DFT results

Al in #225, cleavage through a sheet of Mo on Al sites in the (111) plane, Γ_Mo = 3.63 nm⁻² (1 per 4 primitive 2D cells), cell charge q = 0, cleaved between atomic planes spaced by 2.30 Å by r2SCAN+rVV10 on r2SCAN geometries (remark: not checked against measurements) => change in rigid work of separation per Mo atom relative to the pure crystal 0.70 eV, maximum traction under rigid separation (estimated at the r2SCAN peak-traction opening) 16.9 GPa, relative change in cohesive strength vs. the pure crystal (estimated at the r2SCAN peak-stress separation) 20.8 %